First-principles data

HSEsol gives NiAs-type CrS (keeping the NbS lattice) a density of states within about 0.2 eV of the Fermi energy of 0.306 states/eV per atom, a degree of spin polarisation around EF of 72.26 % and a largest on-site spin moment of 3.708 μ_B. As measured, unstrained CrS (C2/c) has an ordered moment of 3.4 μB (for Cr, 77 K). rev-vdW-DF2 predicts that HfMoSi2C4 [P3m1] (+2% biaxial strain in the (0001) plane) (remark: doubtful: the average over energy may be far from the value at the Fermi level itself, and can even change the other way) has a density of states within about 0.2 eV of the Fermi energy of 0.335 states/eV per atom. DFT (PBEsol) predicts that NbNiGe [P4/nmm] has a density of states within about 0.2 eV of the Fermi energy of 0.836 states/eV per atom, an arithmetic mean of the Voigt and Reuss shear moduli of 83.18 GPa, an aggregate Young's modulus Y (VRH) of 219.8 GPa, a C11 of 277.4 GPa, a C12 of 168.5 GPa and a C13 of 158.6 GPa. AM05 gives Ag₃CuAl₄ [P4/mmm] (keeping the Ru₃CuAl₄ lattice) a density of states within about 0.2 eV of the Fermi energy of 0.308 states/eV per atom.